Simulation summary

At the derived from the RPA on formation and cohesion (on r²SCAN's orbitals) level, NiAs-type ScTe (P6$_{3}$/mmc) shows a RPA formation energy of the compound per Te atom of -2.57 eV.